* Mg$_2$Rh$_4$SnY [R$\bar{3}$m]: r2SCAN calculated band gap 0.00 eV
* F$_4$Na$_2$NpO$_2$ [C2/m]: r2SCAN calculated band gap 1.56 eV
* K6BaO4 [P63mc]: HSE06 calculated band gap 3.14 eV
* AgBr$_4$Y [C2/m]: HSE06 calculated band gap 3.21 eV
* AlBaN$_7$O$_2$Si$_5$ [P1]: HSE06 calculated band gap 5.27 eV
* CF$_3$FrO [P2$_1$/c]: r2SCAN calculated band gap 6.41 eV
* C$_{14}$H$_{18}$Cl$_2$N$_2$Pt [P2$_1$/c]: HSE06 calculated band gap 4.04 eV
* alpha-BeCl2 [Ibam]: HSE06 calculated band gap 7.85 eV
* Se$_4$VZr$_2$ [C2/m]: HSE06 calculated band gap 0.00 eV
* hexagonal CeYH₂Br₄ [P6̄m2, no. 187]: HSE06 calculated band gap 3.94 eV
* Sr12Co10O27 [P1]: r²SCAN+U calculated band gap 1.05 eV
* Al$_2$CaP$_4$Sr$_2$ [C2/m]: r2SCAN calculated band gap 0.71 eV